Simulation summary

Calculations on monoclinic SrCa2Pb4S7 (space group C2/m, no. 12) with a search for surface states (r²SCAN+rVV10) (remark: may differ on a face or cut of like energy) yield a calculated portion of the bandgap spanned by surface states of 0.03 eV, a calculated in-gap extent of occupied surface states above the bulk VBM of 0.00 eV and a calculated band gap narrowing due to unoccupied surface states of 0.03 eV. With r2SCAN, we obtain for tetragonal Li2MgGeSe4 (space group I-4, no. 82) a net magnetic moment μ of 0.00 μB/atom. With HSE06+D3, we obtain for trigonal ordered ScGa0.5Al0.5O3 (space group P31m, no. 157) a formation enthalpy of -3.22 eV atom⁻¹. With r2SCAN, we obtain for tetragonal zircon BiVO4 (space group I41/amd, no. 141) a shear modulus μ of 38 GPa and a modulus of elasticity in tension of 103 GPa. Calculations on tetragonal Ti4Al2Bi (space group P4/mmm, no. 123) with r2SCAN yield a volumetric mass density of 6.01 g/cc, an energy relative to the most stable decomposition products of 24 meV per atom, a cohesive energy Ec of 4.37 eV atom⁻¹ and a density of states at the Fermi level of 0.72 per eV per atom. With r²SCAN+D4, we obtain for TbGeSe3 (space group R-3) a volumetric mass density of 5.60 g/cc and an energy relative to the most stable decomposition products of 30 meV per atom. Calculations on trigonal TlY2Sc6Se3S9 (space group P-3m1, no. 164) with r2SCAN yield a K0 of 29 GPa. Calculations on the triclinic ordered Na0.75Li0.25CdAlP2 (001) surface (space group P1, no. 1) with r2SCAN (remark: may be polar) yield a γ_surf of 0.49 J/m².